Q: What does r2SCAN+rVV10 give for BiGe2Te4 in Cmcm?
A: The Ge 4p orbital occupancy per atom is 2.3, the Te 5s orbital occupancy per atom is 1.8, the occupied Te 5s band center relative to the Fermi level is -11.01 eV, the Te 5p orbital occupancy per atom is 4.2 and the occupied Te 5p band center relative to the Fermi level is -2.54 eV.

Q: What does r2SCAN+rVV10 give for GaInS3 in P1?
A: The S 3p orbital occupancy per atom is 4.6 and the centre of gravity of the occupied S 3p states with respect to the top of the valence band is -2.76 eV.

Q: What does r2SCAN+rVV10 give for UYK2S4 in P2/m?
A: The S 3p orbital occupancy per atom is 4.8 and the occupied S 3p band center relative to the Fermi level is -4.11 eV.

Task: estimate the DFT-r2SCAN result for Sn3IrRu2Mg3 in P-62m.
Answer: Ru 4d orbital occupancy per atom 7.8, occupied Ru 4d band center relative to the Fermi level -1.82 eV, Ir 5d orbital occupancy per atom 8.6, occupied Ir 5d band center relative to the Fermi level -2.47 eV, Sn 5s orbital occupancy per atom 1.5 and occupied Sn 5s band center relative to the Fermi level -7.91 eV

Task: estimate the DFT-r2SCAN result for ZrCuLuS4 in Imma.
Answer: S 3p orbital occupancy per atom 4.7 and centre of gravity of the occupied S 3p states with respect to the top of the valence band -3.27 eV

Q: What does DFT-r2SCAN give for Cu5Pt2Ni in Pbam?
A: The Ni 3d orbital occupancy per atom is 8.8, the occupied Ni 3d band center relative to the Fermi level is -1.56 eV, the Pt 5d orbital occupancy per atom is 9.2, the occupied Pt 5d band center relative to the Fermi level is -3.28 eV, the Cu 3d orbital occupancy per atom is 9.8 and the occupied Cu 3d band center relative to the Fermi level is -2.60 eV.

Task: estimate the DFT-r2SCAN result for Ag2SbO4 in P4122.
Answer: Ag 4d orbital occupancy per atom 9.7, centre of gravity of the occupied Ag 4d states with respect to the top of the valence band -2.42 eV, Sb 5s orbital occupancy per atom 0.7, centre of gravity of the occupied Sb 5s states with respect to the top of the valence band -8.96 eV, Sb 5p orbital occupancy per atom 1.1 and centre of gravity of the occupied Sb 5p states with respect to the top of the valence band -5.70 eV

Q: What does DFT-r2SCAN give for Mg4Ir2InGe in P-6m2?
A: The Ge 4s orbital occupancy per atom is 1.6, the occupied Ge 4s band center relative to the Fermi level is -9.03 eV, the Ge 4p orbital occupancy per atom is 3.4 and the occupied Ge 4p band center relative to the Fermi level is -3.48 eV.

Q: What does r2SCAN+rVV10 give for CaSr4Se5 in I4/mmm?
A: The Se 4p orbital occupancy per atom is 5.5 and the centre of gravity of the occupied Se 4p states with respect to the top of the valence band is -1.25 eV.

Q: What does DFT-r2SCAN give for cubic lutetium dihydride?
A: The Lu 5d orbital occupancy per atom is 2.2, the occupied Lu 5d band center relative to the Fermi level is -3.58 eV, the Lu 4f orbital occupancy per atom is 14, the occupied Lu 4f band center relative to the Fermi level is -5.05 eV, the H 1s orbital occupancy per atom is 1.1 and the occupied H 1s band center relative to the Fermi level is -5.65 eV.

Q: What does DFT-r2SCAN give for Mn2Al5 in P63/mmc?
A: The Mn 3d orbital occupancy per atom is 6.0, the occupied Mn 3d band center relative to the Fermi level is -2.22 eV, the Al 3p orbital occupancy per atom is 2.2 and the occupied Al 3p band center relative to the Fermi level is -4.08 eV.

Task: estimate the DFT-r2SCAN result for AlB2-type scandium diboride.
Answer: Sc 3d orbital occupancy per atom 1.8, occupied Sc 3d band center relative to the Fermi level -2.65 eV, B 2p orbital occupancy per atom 2.6 and occupied B 2p band center relative to the Fermi level -3.62 eV

Task: estimate the DFT-r2SCAN result for Zr2PdAgF11 in C2/m.
Answer: F 2p orbital occupancy per atom 5.6 and centre of gravity of the occupied F 2p states with respect to the top of the valence band -4.66 eV

Task: estimate the DFT-r2SCAN result for Ir2Rh5Co2 in C2/m.
Answer: Co 3d orbital occupancy per atom 7.6, occupied Co 3d band center relative to the Fermi level -2.79 eV, Rh 4d orbital occupancy per atom 8.2, occupied Rh 4d band center relative to the Fermi level -3.15 eV, Ir 5d orbital occupancy per atom 7.9 and occupied Ir 5d band center relative to the Fermi level -3.71 eV

Q: What does DFT-r2SCAN give for Sc2ZrFe in Cmcm?
A: The Sc 3d orbital occupancy per atom is 1.8, the occupied Sc 3d band center relative to the Fermi level is -1.28 eV, the Zr 4d orbital occupancy per atom is 3.2, the occupied Zr 4d band center relative to the Fermi level is -1.41 eV, the Fe 3d orbital occupancy per atom is 6.9 and the occupied Fe 3d band center relative to the Fermi level is -2.05 eV.

Task: estimate the r2SCAN+rVV10 result for UCeLiSe4 in Imma.
Answer: Se 4p orbital occupancy per atom 4.6 and centre of gravity of the occupied Se 4p states with respect to the top of the valence band -2.78 eV

Task: estimate the DFT-r2SCAN result for Zn2Cu in Cmcm.
Answer: Cu 3d orbital occupancy per atom 9.8, occupied Cu 3d band center relative to the Fermi level -3.39 eV, Zn 3d orbital occupancy per atom 10 and occupied Zn 3d band center relative to the Fermi level -7.86 eV

Task: estimate the r2SCAN+rVV10 result for VCuK2S4 in Fddd.
Answer: S 3p orbital occupancy per atom 4.8 and centre of gravity of the occupied S 3p states with respect to the top of the valence band -2.58 eV

Q: What does DFT-r2SCAN give for La3YN4 in Pm-3m?
A: The N 2p orbital occupancy per atom is 4.0 and the centre of gravity of the occupied N 2p states with respect to the top of the valence band is -1.60 eV.

Task: estimate the DFT-r2SCAN result for InZnTi4N2 in P-6m2.
Answer: In 5p orbital occupancy per atom 2.3, occupied In 5p band center relative to the Fermi level -3.36 eV, N 2p orbital occupancy per atom 4.1 and occupied N 2p band center relative to the Fermi level -5.63 eV

Q: What does DFT-r2SCAN give for CoHf3Ge3 in C2/m?
A: The Hf 5d orbital occupancy per atom is 3.1, the occupied Hf 5d band center relative to the Fermi level is -2.64 eV, the Co 3d orbital occupancy per atom is 8.0, the occupied Co 3d band center relative to the Fermi level is -1.87 eV, the Ge 4s orbital occupancy per atom is 1.3 and the occupied Ge 4s band center relative to the Fermi level is -9.59 eV.

Q: What does DFT-r2SCAN give for RuMnTiSb in F-43m?
A: The Sb 5s orbital occupancy per atom is 1.4, the centre of gravity of the occupied Sb 5s states with respect to the top of the valence band is -11.53 eV, the Sb 5p orbital occupancy per atom is 3.4 and the centre of gravity of the occupied Sb 5p states with respect to the top of the valence band is -5.34 eV.

Task: estimate the DFT-r2SCAN result for W2LuCsO8 in P2/c.
Answer: Cs 5p orbital occupancy per atom 6.0, centre of gravity of the occupied Cs 5p states with respect to the top of the valence band -5.88 eV, Lu 5d orbital occupancy per atom 1.1, centre of gravity of the occupied Lu 5d states with respect to the top of the valence band -2.92 eV, Lu 4f orbital occupancy per atom 14 and centre of gravity of the occupied Lu 4f states with respect to the top of the valence band -1.44 eV

Q: What does DFT-r2SCAN give for RbAcCr2O8 in P-3m1?
A: The Ac 5f orbital occupancy per atom is 0.4, the centre of gravity of the occupied Ac 5f states with respect to the top of the valence band is -1.76 eV, the O 2p orbital occupancy per atom is 4.7 and the centre of gravity of the occupied O 2p states with respect to the top of the valence band is -1.70 eV.

Task: estimate the r2SCAN+U+rVV10 result for MnMgK2Cl6 in R-3m.
Answer: K 3p orbital occupancy per atom 6.0, centre of gravity of the occupied K 3p states with respect to the top of the valence band -12.61 eV, Mn 3d orbital occupancy per atom 5.2, centre of gravity of the occupied Mn 3d states with respect to the top of the valence band -2.85 eV, Cl 3p orbital occupancy per atom 5.7 and centre of gravity of the occupied Cl 3p states with respect to the top of the valence band -2.36 eV

Q: What does DFT-r2SCAN give for RbNaCuF6 in Ima2?
A: The Rb 4p orbital occupancy per atom is 6.0, the occupied Rb 4p band center relative to the Fermi level is -7.02 eV, the Cu 3d orbital occupancy per atom is 8.6, the occupied Cu 3d band center relative to the Fermi level is -4.47 eV, the F 2p orbital occupancy per atom is 5.6 and the occupied F 2p band center relative to the Fermi level is -2.25 eV.

Q: What does DFT-r2SCAN give for FePd4Ag2 in R-3m?
A: The Fe 3d orbital occupancy per atom is 6.5, the occupied Fe 3d band center relative to the Fermi level is -3.49 eV, the Pd 4d orbital occupancy per atom is 9.4, the occupied Pd 4d band center relative to the Fermi level is -2.58 eV, the Ag 4d orbital occupancy per atom is 9.9 and the occupied Ag 4d band center relative to the Fermi level is -4.54 eV.

Q: What does DFT-r2SCAN give for Mn2Si in P-62m?
A: The Mn 3d orbital occupancy per atom is 5.8, the occupied Mn 3d band center relative to the Fermi level is -2.33 eV, the Si 3p orbital occupancy per atom is 3.2 and the occupied Si 3p band center relative to the Fermi level is -3.88 eV.

Q: What does r2SCAN+U give for MnFeF5·2H2O in Imma?
A: The Mn 3d orbital occupancy per atom is 5.1, the centre of gravity of the occupied Mn 3d states with respect to the top of the valence band is -1.72 eV, the Fe 3d orbital occupancy per atom is 5.5, the centre of gravity of the occupied Fe 3d states with respect to the top of the valence band is -6.98 eV, the O 2p orbital occupancy per atom is 5.1 and the centre of gravity of the occupied O 2p states with respect to the top of the valence band is -4.79 eV.

Q: What does r2SCAN+rVV10 give for PtNa2Br4 in I4/mmm?
A: The Pt 5d orbital occupancy per atom is 8.8, the centre of gravity of the occupied Pt 5d states with respect to the top of the valence band is -1.66 eV, the Br 4p orbital occupancy per atom is 5.5 and the centre of gravity of the occupied Br 4p states with respect to the top of the valence band is -2.60 eV.

Task: estimate the DFT-r2SCAN result for La5Si2B8 in P4/mbm.
Answer: B 2p orbital occupancy per atom 2.3 and occupied B 2p band center relative to the Fermi level -4.27 eV

Task: estimate the DFT-r2SCAN result for Al4Pd2HfSc in Amm2.
Answer: Al 3p orbital occupancy per atom 2.3 and occupied Al 3p band center relative to the Fermi level -3.22 eV